Task: estimate the HSE06 result for BiTiS2 in P-6m2 (sheared by +5.4% between the [11-20] and [0001] axes) (remark: without LO-TO splitting).
Answer: highest zone-center phonon 408 cm-1

Task: estimate the PBEsol result for IrBaSiO6 in P312 (remark: doubtful; without LO-TO splitting).
Answer: highest zone-center phonon 735 cm-1